First-principles data

Calculations on triclinic C18H20N4NiO6 (P-1, triclinic) with r2SCAN+rVV10 yield a N 2p orbital occupancy per atom of 3.7, a mean energy of the filled nitrogen 2p states measured from the valence band edge of -6.02 eV, a H 1s orbital occupancy per atom of 0.6, a mean energy of the filled hydrogen 1s states measured from the valence band edge of -6.73 eV, a Ni 3d orbital occupancy per atom of 8.3 and a mean energy of the filled nickel 3d states measured from the valence band edge of -1.46 eV.

Calculations on tetragonal Ba2InAl4Ge3 (P-4m2, tetragonal) with DFT (r2SCAN) yield a Ba 5p orbital occupancy per atom of 5.9, a Ba 5p-band center vs. EF (occupied states) of -14.26 eV, an In 5s orbital occupancy per atom of 1.2, an In 5s-band center vs. EF (occupied states) of -5.95 eV, an In 5p orbital occupancy per atom of 2.4 and an In 5p-band center vs. EF (occupied states) of -3.24 eV.

With DFT (r2SCAN), we obtain for monoclinic Y2Ti3Ge4 (P21/c, monoclinic) an Y 4d orbital occupancy per atom of 2.2, an Y 4d-band center vs. EF (occupied states) of -2.48 eV, a Ti 3d orbital occupancy per atom of 2.9, a Ti 3d-band center vs. EF (occupied states) of -1.54 eV, a Ge 4s orbital occupancy per atom of 1.4 and a Ge 4s-band center vs. EF (occupied states) of -8.82 eV.

With DFT (r2SCAN), we obtain for garnet-type Na3Ga3Te2O12 a Ga 4s orbital occupancy per atom of 0.5, a mean energy of the filled gallium 4s states measured from the valence band edge of -5.79 eV, a Ga 4p orbital occupancy per atom of 0.8, a mean energy of the filled gallium 4p states measured from the valence band edge of -3.51 eV, a Te 5s orbital occupancy per atom of 0.7 and a mean energy of the filled tellurium 5s states measured from the valence band edge of -9.29 eV.

Calculations on CoTi5N6 (C2/m) with DFT (r2SCAN) yield a Co 3d orbital occupancy per atom of 7.5, a Co 3d-band center vs. EF (occupied states) of -2.58 eV, a Ti 3d orbital occupancy per atom of 2.4, a Ti 3d-band center vs. EF (occupied states) of -4.23 eV, a N 2p orbital occupancy per atom of 4.2 and a N 2p-band center vs. EF (occupied states) of -5.29 eV.

With r2SCAN+rVV10, we obtain for monoclinic K2CdZn2Te4 (C2/m, monoclinic) a Te 5s orbital occupancy per atom of 1.9, a mean energy of the filled tellurium 5s states measured from the valence band edge of -10.96 eV, a Te 5p orbital occupancy per atom of 5.1 and a mean energy of the filled tellurium 5p states measured from the valence band edge of -2.27 eV.

Calculations on AuGe (P63/mmc) with DFT (r2SCAN) yield an Au 5d orbital occupancy per atom of 9.5, an Au 5d-band center vs. EF (occupied states) of -5.31 eV, a Ge 4s orbital occupancy per atom of 1.8, a Ge 4s-band center vs. EF (occupied states) of -8.30 eV, a Ge 4p orbital occupancy per atom of 2.7 and a Ge 4p-band center vs. EF (occupied states) of -3.73 eV.

Calculations on cubic Sc2CuAg (Fm-3m, cubic) with DFT (r2SCAN) yield a Sc 3d orbital occupancy per atom of 1.9, a Sc 3d-band center vs. EF (occupied states) of -1.78 eV, a Cu 3d orbital occupancy per atom of 9.7, a Cu 3d-band center vs. EF (occupied states) of -3.16 eV, an Ag 4d orbital occupancy per atom of 9.7 and an Ag 4d-band center vs. EF (occupied states) of -5.59 eV.

With DFT (r2SCAN), we obtain for monoclinic Sc6GeSe2S3 (C2/m, monoclinic) a Se 4p orbital occupancy per atom of 4.8, a Se 4p-band center vs. EF (occupied states) of -4.88 eV, a S 3p orbital occupancy per atom of 4.8 and a S 3p-band center vs. EF (occupied states) of -5.57 eV.

Calculations on Be2Te7Cl6 (Pnnm) with r2SCAN+rVV10 yield a Te 5s orbital occupancy per atom of 1.9, a mean energy of the filled tellurium 5s states measured from the valence band edge of -10.91 eV, a Te 5p orbital occupancy per atom of 3.8, a mean energy of the filled tellurium 5p states measured from the valence band edge of -2.63 eV, a Cl 3p orbital occupancy per atom of 5.4 and a mean energy of the filled chlorine 3p states measured from the valence band edge of -2.99 eV.

With r2SCAN+U, we obtain for tetragonal Zn2Fe7O12 (I41/amd, tetragonal) a Zn 3d orbital occupancy per atom of 9.9, a mean energy of the filled zinc 3d states measured from the valence band edge of -6.04 eV, a Fe 3d orbital occupancy per atom of 5.7, a mean energy of the filled iron 3d states measured from the valence band edge of -6.66 eV, an O 2p orbital occupancy per atom of 5.2 and a mean energy of the filled oxygen 2p states measured from the valence band edge of -4.44 eV.

With r2SCAN+U+rVV10, we obtain for triclinic FeTeBr7 (P1, triclinic) a Fe 3d orbital occupancy per atom of 5.9, a mean energy of the filled iron 3d states measured from the valence band edge of -5.37 eV, a Te 5s orbital occupancy per atom of 1.9, a mean energy of the filled tellurium 5s states measured from the valence band edge of -11.18 eV, a Te 5p orbital occupancy per atom of 2.9 and a Br 4p orbital occupancy per atom of 5.3.

With DFT (r2SCAN), we obtain for Rb2HAsO4·6H2O (Cc) an As 4p orbital occupancy per atom of 1.2, a mean energy of the filled arsenic 4p states measured from the valence band edge of -3.92 eV, an O 2p orbital occupancy per atom of 5.0 and a mean energy of the filled oxygen 2p states measured from the valence band edge of -2.50 eV.

With r2SCAN+rVV10, we obtain for monoclinic Ba3Sc2Bi4 (C2/m, monoclinic) a Bi 6p orbital occupancy per atom of 4.5 and a Bi 6p-band center vs. EF (occupied states) of -2.09 eV.

With r2SCAN+U+rVV10, we obtain for monoclinic Bi2MnCl8 (C2/m, monoclinic) a Bi 6s orbital occupancy per atom of 2.0, a mean energy of the filled bismuth 6s states measured from the valence band edge of -9.56 eV, a Bi 6p orbital occupancy per atom of 1.8, a Mn 3d orbital occupancy per atom of 5.2, a mean energy of the filled manganese 3d states measured from the valence band edge of -2.71 eV and a Cl 3p orbital occupancy per atom of 5.5.

With DFT (r2SCAN), we obtain for hexagonal VCrAlC (P-6m2, hexagonal) a C 2p orbital occupancy per atom of 3.2 and a C 2p-band center vs. EF (occupied states) of -4.83 eV.

With DFT (r2SCAN), we obtain for TaNb2Mn8Al (P3m1) an Al 3p orbital occupancy per atom of 2.6 and an Al 3p-band center vs. EF (occupied states) of -3.30 eV.

With DFT (r2SCAN), we obtain for rhombohedral MgAg12Zn6 (R-3, rhombohedral) an Ag 4d orbital occupancy per atom of 9.9, an Ag 4d-band center vs. EF (occupied states) of -5.17 eV, a Zn 3d orbital occupancy per atom of 10 and a Zn 3d-band center vs. EF (occupied states) of -7.72 eV.

Calculations on tetragonal Ba2Ag3In5 (P-4m2, tetragonal) with DFT (r2SCAN) yield a Ba 5p orbital occupancy per atom of 6.0, a Ba 5p-band center vs. EF (occupied states) of -13.98 eV, an Ag 4d orbital occupancy per atom of 9.8, an Ag 4d-band center vs. EF (occupied states) of -4.88 eV, an In 5s orbital occupancy per atom of 1.3 and an In 5s-band center vs. EF (occupied states) of -5.37 eV.

Calculations on monoclinic SrBiO2(NO3) (Cm, monoclinic) with DFT (r2SCAN) yield a Bi 6s orbital occupancy per atom of 1.6, a mean energy of the filled bismuth 6s states measured from the valence band edge of -8.19 eV, a Bi 6p orbital occupancy per atom of 1.5, a mean energy of the filled bismuth 6p states measured from the valence band edge of -2.88 eV, a N 2p orbital occupancy per atom of 1.8 and a mean energy of the filled nitrogen 2p states measured from the valence band edge of -9.16 eV.

With DFT (r2SCAN), we obtain for tetragonal Ca2Pd4AgSb3 (P-4m2, tetragonal) a Sb 5p orbital occupancy per atom of 3.8 and a Sb 5p-band center vs. EF (occupied states) of -3.33 eV.

Calculations on cubic Cs4NaCd3F12 (Im-3m, cubic) with DFT (r2SCAN) yield a Cs 5p orbital occupancy per atom of 5.9, a Cs 5p-band center vs. EF (occupied states) of -4.83 eV, a Cd 4d orbital occupancy per atom of 9.9, a Cd 4d-band center vs. EF (occupied states) of -5.40 eV, a F 2p orbital occupancy per atom of 5.8 and a F 2p-band center vs. EF (occupied states) of -1.54 eV.

Calculations on orthorhombic FrK4I5 (Immm, orthorhombic) with r2SCAN+rVV10 yield a K 3p orbital occupancy per atom of 6.0, a mean energy of the filled potassium 3p states measured from the valence band edge of -12.37 eV, an I 5p orbital occupancy per atom of 5.7 and a mean energy of the filled iodine 5p states measured from the valence band edge of -0.54 eV.

With DFT (r2SCAN), we obtain for orthorhombic HfZr4 (Imma, orthorhombic) a Hf 5d orbital occupancy per atom of 2.9, a Hf 5d-band center vs. EF (occupied states) of -1.46 eV, a Zr 4d orbital occupancy per atom of 3.1 and a Zr 4d-band center vs. EF (occupied states) of -1.44 eV.

With DFT (r2SCAN), we obtain for AgSbSe2 (I41/amd) an Ag 4d orbital occupancy per atom of 9.9, an Ag 4d-band center vs. EF (occupied states) of -3.76 eV, a Sb 5s orbital occupancy per atom of 1.9, a Sb 5s-band center vs. EF (occupied states) of -9.03 eV, a Sb 5p orbital occupancy per atom of 2.5 and a Se 4p orbital occupancy per atom of 4.6.

With r2SCAN+rVV10, we obtain for tetragonal Cs5HI4 (I4, tetragonal) a Cs 5p orbital occupancy per atom of 6.0, a mean energy of the filled cesium 5p states measured from the valence band edge of -8.17 eV, a H 1s orbital occupancy per atom of 1.6, a mean energy of the filled hydrogen 1s states measured from the valence band edge of -0.07 eV, an I 5p orbital occupancy per atom of 5.8 and a mean energy of the filled iodine 5p states measured from the valence band edge of -1.65 eV.

With DFT (r2SCAN), we obtain for monoclinic TlAg3Cl2F6 (C2/m, monoclinic) a Tl 6s orbital occupancy per atom of 0.7, a mean energy of the filled thallium 6s states measured from the valence band edge of -6.19 eV, a Tl 6p orbital occupancy per atom of 0.5, a mean energy of the filled thallium 6p states measured from the valence band edge of -4.05 eV, an Ag 4d orbital occupancy per atom of 9.6 and a mean energy of the filled silver 4d states measured from the valence band edge of -2.46 eV.

Calculations on C9H9F3N4O4 (P-1) with r2SCAN+rVV10 yield a C 2p orbital occupancy per atom of 2.2, a mean energy of the filled carbon 2p states measured from the valence band edge of -6.00 eV, a H 1s orbital occupancy per atom of 0.6, a mean energy of the filled hydrogen 1s states measured from the valence band edge of -5.84 eV, an O 2p orbital occupancy per atom of 4.6 and a mean energy of the filled oxygen 2p states measured from the valence band edge of -3.69 eV.

Calculations on monoclinic C7H16N2O4 (P21, monoclinic) with r2SCAN+rVV10 yield a N 2p orbital occupancy per atom of 3.9 and a mean energy of the filled nitrogen 2p states measured from the valence band edge of -6.83 eV.

Calculations on monoclinic Ba2Cu3F10 (C2/m, monoclinic) with r2SCAN+U yield a Ba 5p orbital occupancy per atom of 6.0, a mean energy of the filled barium 5p states measured from the valence band edge of -10.09 eV, a Cu 3d orbital occupancy per atom of 9.1, a mean energy of the filled copper 3d states measured from the valence band edge of -3.24 eV, a F 2p orbital occupancy per atom of 5.8 and a mean energy of the filled fluorine 2p states measured from the valence band edge of -3.09 eV.

Calculations on hexagonal Mg3Ir2PtIn3 (P-62m, hexagonal) with DFT (r2SCAN) yield an Ir 5d orbital occupancy per atom of 8.3, an Ir 5d-band center vs. EF (occupied states) of -2.38 eV, a Pt 5d orbital occupancy per atom of 9.3, a Pt 5d-band center vs. EF (occupied states) of -3.47 eV, an In 5s orbital occupancy per atom of 1.3 and an In 5s-band center vs. EF (occupied states) of -6.26 eV.

With DFT (r2SCAN), we obtain for CaNb(BO3)2 (R-3) a Nb 4d orbital occupancy per atom of 2.8, a mean energy of the filled niobium 4d states measured from the valence band edge of -5.11 eV, a B 2p orbital occupancy per atom of 1.0, a mean energy of the filled boron 2p states measured from the valence band edge of -7.66 eV, an O 2p orbital occupancy per atom of 5.0 and a mean energy of the filled oxygen 2p states measured from the valence band edge of -5.96 eV.